DFT results

We ran LDA on a Se dopant on a S site (site 1 of 2) in S2 Te4 Zr3 in P3m1 (dopant: Se, 25%) and found that its density of states N(E) averaged over approximately EF ± 0.4 eV is 0.354 states/eV per atom.
We ran HSE06 on an Al dopant on a Fe site in Fe1 Ir1 Pt6 in C2/m (on 1 of 4 sublattice sites) and found that its density of states N(E) averaged over approximately EF ± 0.4 eV is 0.469 states/eV per atom, its spin polarization ratio near the Fermi energy is 0.86 %, its total spin magnetic moment of the cell is 15.96 μ_B and its maximum local spin moment is 3.828 μ_B.
We ran rVV10 on Hf2 Se10 Sn2 Zr1 in P1̄ and found that its density of states N(E) averaged over approximately EF ± 0.4 eV is 0.311 states/eV per atom.
We ran HSE06 on Bi substituting for Sn (11-fold site) in Sc2Rh3Sn2 in R3m (1 in 8) and found that its density of states N(E) averaged over approximately EF ± 0.4 eV is 0.241 states/eV per atom.
When the neutral Cu self-interstitial in Ag1 Cu8 Se6 in R3̄ (supercell of 30 atoms) is calculated with rMS-RPBEl, the density of states N(E) averaged over approximately EF ± 0.4 eV is 0.478 states/eV per atom.
We ran HSE06 on Ga substituting for Cd in CdBi2 in I4122 (1 in 8) and found that its density of states N(E) averaged over approximately EF ± 0.4 eV is 0.131 states/eV per atom.
When a Ni dopant on a Pt site in L12 CrPt₃ in Pm3̄m (on 1 of 24 sublattice sites) is calculated with HSE06, the density of states N(E) averaged over approximately EF ± 0.4 eV is 0.558 states/eV per atom, the spin polarization ratio near the Fermi energy is 19.38 %, the total spin magnetic moment of the cell is 28.65 μ_B and the maximum local spin moment is 3.423 μ_B.
We ran r2SCAN on a neutral Zr vacancy (site 2 of 2) in Cr1 N5 Ti2 Zr2 in R3m (supercell of 40 atoms) and found that its density of states N(E) averaged over approximately EF ± 0.4 eV is 0.298 states/eV per atom, its spin polarization ratio near the Fermi energy is -5.15 % and its maximum local spin moment is 2.483 μ_B.